Computed values

r2SCAN predicts that a neutral vacancy on the N sublattice (site 2 of 4) in ordered In₀.₅Al₀.₅N (space group Pmn2₁) (supercell of 32 atoms) (remark: doubtful) has a net spin magnetization integrated over the cell of 0.250 μB and a maximum atom-resolved spin moment of 0.023 μB.